Simulation summary

Task: estimate the r²SCAN ΔSCF on r²SCAN+rVV10 geometries result for a surface Zn atom (bonded to 5 O; 1.2 Å below the adsorbate-free surface's top heavy atom; one of 2 alike) beside reacted EtSH (split into C2H5S (on Zn) and H (on O)) on hydroxylated wurtzite ZnO(0001), with 5.6 bridging OH per nm² (coverage 0.92 per nm²) (remark: its lab check passed, but had no case like this; the slab has an unscreened polarization field; other products may be lower).
Answer: relaxation contribution to the Zn 2p3/2 chemical shift with respect to the substrate peak 0.36 eV